PBEsol run on H-terminated Si(100)-(2×1) (one H per dimer atom), band of the bend of SiH bonded to three Si (4 modes per cell) at the reacting site after the step Si-H* + RuCp2 → Si-Ru(C5H5)* + CpH, A_cell = 1.2 nm² (remark: the product may have lower forms) finished: harmonic freq. (intensity-weighted avg.) = 590 cm^-1
PBEsol run on α-cristobalite SiO2(101) with a single-silanol density of 4.9 nm⁻², band of the O-H stretch of hydrogen-bonded OH bonded to Si (the lower in wavenumber of 2 such; one mode per cell) at the reacting site after the step O-H* + HfCp(NMe2)3 → O-Hf(C5H5)(NMe2)2* + HNMe2, A_cell = 1.6 nm² (remark: such values missed their lab check in r2SCAN+rVV10; the product may have lower forms) finished: harmonic frequency = 1559 cm^-1
r2SCAN+rVV10 run on β-Si3N4(0001) surface terminated with 6.0 NH2 and 6.0 NH per nm², band of the scissor of NH2 bonded to Si (3 modes per cell) at the reacting site after the step N-H* + SiMe3(NMe2) → N-SiMe2(NMe2)* + CH4, A_cell = 1.5 nm² (remark: such values missed their lab check in r2SCAN+rVV10; the product may have lower forms) finished: harmonic freq. (intensity-weighted avg.) = 1528 cm^-1, harmonic frequency of the deuterated isotopologue (D replacing H) = 1140 cm^-1
rev-vdW-DF2 run on hydroxylated (001) surface of monoclinic HfO2 with 7.6 bridging OH groups per nm², band of the antisymmetric deformation of CH3 bonded to Si (6 modes per cell) at the reacting site after the step O-H* + SiMe3(NMe2) → O-SiMe3* + HNMe2, A_cell = 1.1 nm² (remark: such values missed their lab check in r2SCAN+rVV10; the product may have lower forms) finished: harmonic freq. (intensity-weighted avg.) = 1415 cm^-1
RPBE at r2SCAN's lattice run on α-Al2O3, C_Al, charge +1, C3 symmetry, local vibrational mode: the 2nd highest of 2, mostly of atoms other than the defect's C (remark: its lab check passed, but had no case like this) finished: harmonic vibrational frequency = 1024 cm^-1
RPBE at r2SCAN's lattice run on wurtzite GaN (P6_3mc), P_N, charge 0, C3v symmetry, local vibrational mode: the 2nd highest of 2, degenerate, in a phonon gap (remark: its lab check passed, but had no case like this) finished: harmonic vibrational frequency = 472 cm^-1